First-principles data

In-Ga-Zn oxide (amorphous, 2:3:1 metal atomic ratio), Ga atom (bonded to 4 O at 1.82 to 1.87 Å) (the lower in coupling of 2 such), quenched structure 5, no defects
functional: LAK on r2SCAN geometries
remark: such values missed their lab check; a learned potential made the glass
⁷¹Ga NMR quadrupolar coupling parameter C_Q: -11.0 MHz

In-Ga-Zn oxide (amorphous, 1:4:1 metal atomic ratio), Ga atom (bonded to 4 O; 3.46 Å from the defect) at interstitial H (charge +1; as a hydroxyl; nearest metals Ga at 2.5 Å, Ga at 2.5 Å, Ga at 2.8 Å, Ga at 2.8 Å and In at 3.0 Å)
functional: LAK on r2SCAN geometries
remark: such values missed their lab check; a learned potential made the glass; the sign means little, as η is near 1
⁷¹Ga NMR quadrupolar coupling parameter C_Q: 14.4 MHz

amorphous indium-gallium oxide (1:5 In:Ga), Ga atom (bonded to 5 O; 3.74 Å from the defect) at an O vacancy (charge +2; the missing O was bonded to 1 In and 2 Ga; nearest metals Ga at 1.7 Å, Ga at 2.3 Å, In at 2.5 Å, Ga at 3.0 Å and Ga at 3.2 Å)
functional: HSE06 on r2SCAN geometries
remark: such values missed their lab check; a learned potential made the glass
⁷¹Ga NMR quadrupolar coupling parameter C_Q: 16.3 MHz

amorphous In-Ga-Zn oxide (In:Ga:Zn = 1:2:1), Ga atom (bonded to 4 O at 1.83 to 1.88 Å) (the higher in coupling of 2 such), defect-free, quenched sample 6
functional: r2SCAN with semicore states
remark: such values missed their lab check; a learned potential made the glass
⁷¹Ga NMR quadrupolar coupling parameter C_Q: 11.2 MHz